Task: estimate the HSE06 on r2SCAN geometries result for a Ga atom (bonded to 5 O; 3.83 Å from the defect) at an O vacancy (charge 0; the missing O was bonded to 3 In and 1 Ga; nearest metals Ga at 1.6 Å, In at 1.9 Å, In at 2.4 Å, In at 2.5 Å and In at 3.7 Å) in amorphous In-Ga oxide (In:Ga = 3:1) (remark: such values missed their lab check; a learned potential made the glass).
Answer: quadrupole coupling C_Q of ⁷¹Ga 13.9 MHz

Task: estimate the r2SCAN + spin-orbit coupling + a Boltzmann size-effect model result for Al3Ir (space group P63/mmc, #194) (single-crystalline, specularity parameter p = 0, average over crystal orientations) (remark: not checked against measurements; its bulk resistivity comes from a calculation that missed its lab check; the lattice has imaginary phonons at 295 K in one or more functionals).
Answer: square-wire resistivity at 295 K (5 nm wide) 111 μΩ cm, square-wire resistivity at 295 K (10 nm wide) 72.9 μΩ cm, square-wire resistivity at 295 K (20 nm wide) 52.2 μΩ cm and square-wire resistivity at 295 K (50 nm wide) 38.9 μΩ cm

Task: estimate the ωB97M-V//ωB97X-D3(BJ) result for dissociative electron ionisation of an isolated RuF2(CO) molecule giving neutral RuF(CO), F⁺ and 2 outgoing electrons (remark: not checked against measurements).
Answer: thermochemical threshold energy at 0 K 21.72 eV

Q: What does r2SCAN give for an In atom (neighbours O at 2.05, 2.06, 2.07 and 2.11 Å; nearest metal Ga at 2.89 Å; 2.97 Å from the defect) at an O vacancy (charge +2; the missing O was bonded to 2 In and 2 Zn; nearest metals Zn at 1.9 Å, Zn at 2.3 Å, In at 2.3 Å, In at 3.0 Å and Zn at 3.3 Å) in low-density a-InGaZnO4 model with ρ = 4.75 g·cm⁻³ (remark: not checked against measurements; a learned potential made the glass; the structure isn't a minimum in HSE06; includes a lasting rearrangement of the glass; without the cell's charged background, about 0.2 eV higher per unit of positive charge; with the core hole its sign may differ)?
A: The initial-state In 1s binding-energy shift (relative to its element's mean in the defect-free film) is 0.06 eV and the initial-state In 1s binding-energy shift (relative to the same atom without the defect) is 0.47 eV.